Formula & Symmetry & System & Theory & Remark & Defect formation energy [eV] \\
\hline
SnTiS3Se & P3m1 & neutral vacancy on the selenium sublattice, relative to the pure elements, supercell of 24 atoms & PBE+D3(BJ) & - & 2.4 \\
Ga3P2As & P3m1 & neutral phosphorus-on-gallium antisite (next to 3 As and 1 P), relative to the pure elements, supercell of 24 atoms & PBE+D3(BJ) & doubtful: it includes the strain energy of another functional's geometry & 2.3 \\
zircon-type HfSiO4 & - & neutral silicon-on-hafnium antisite, relative to the pure elements, supercell of 36 atoms & PET-OMat-S (machine-learned potential) & - & 7.0 \\
Pb3Se2Te & Immm & neutral vacancy on the lead sublattice (site 2 of 2), relative to the pure elements, supercell of 30 atoms & DFT-r2SCAN & doubtful & 2.1 \\
ordered HfS0.5SeTe0.5 & P3m1 & neutral hafnium interstitial, biaxially strained by +1.2% in the (0001) plane (ordered-cell indices), supercell of 24 atoms, chemical potentials of the pure elements & DFT-PBE & doubtful: it includes the strain energy of another functional's geometry & -0.6 \\
cubic GaP & - & neutral gallium-on-phosphorus antisite, gallium-rich, 32 atoms/cell & RPBE & doubtful: it includes the strain energy of another functional's geometry & 2.2 \\
ordered In0.5Al0.5As0.25Sb0.75 & Pm & neutral aluminum-on-indium antisite (site 4 of 4), relative to the pure elements, supercell of 32 atoms & PBE+D3(BJ) & doubtful: it includes the strain energy of another functional's geometry & -0.2 \\
ordered In0.8Al0.2P & Cm & neutral vacancy on the indium sublattice (site 4 of 4), relative to the pure elements, supercell of 30 atoms & DFT-PBEsol & - & 4.3 \\